{"compound": "Sr2Ca", "space_group": "P-3m1", "method": "isotropic Eliashberg theory in PBEsol", "superconducting temperature by isotropic Eliashberg theory [K]": 0.0}